Simulation summary

r2SCAN gives CaTi3N4 in I4/mmm a shear modulus of 175 GPa and a Young's modulus of 421 GPa. r2SCAN predicts that Sm2Te3 in Pnma has a shear modulus of 28 GPa and a Young's modulus of 72 GPa. r2SCAN gives the La-Cu compound La5Cu6 in Cmmm, #65 a shear modulus of 11 GPa and a Young's modulus of 31 GPa. r2SCAN gives the Ni-Pt compound NiPt3 in R-3m, #166 a shear modulus of 83 GPa and a Young's modulus of 224 GPa. r2SCAN gives TaMoB3 in Cmcm a shear modulus of 219 GPa and a Young's modulus of 534 GPa. r2SCAN+rVV10 gives the Sc-Sn compound ScSn3 in Pm-3m, #221 a shear modulus of 14 GPa and a Young's modulus of 40 GPa. r2SCAN predicts that As3SiTi2 in P-4m2, #115 has a shear modulus of 73 GPa and a Young's modulus of 184 GPa. r2SCAN predicts that Sc4Rh3Cu in P4/mmm has a shear modulus of 58 GPa and a Young's modulus of 153 GPa. r2SCAN predicts that Ca2N3P in Cmc21, #36 has a shear modulus of 59 GPa and a Young's modulus of 153 GPa. r2SCAN+rVV10 predicts that indium gallium nitride (InGa3N4) in Pmn21, #31 has a shear modulus of 94 GPa and a Young's modulus of 241 GPa. r2SCAN predicts that zinc-blende magnesium sulphide has a shear modulus of 21 GPa and a Young's modulus of 57 GPa. r2SCAN gives gold arsenide (AuAs2) in C2/c, #15 a shear modulus of 23 GPa and a Young's modulus of 61 GPa.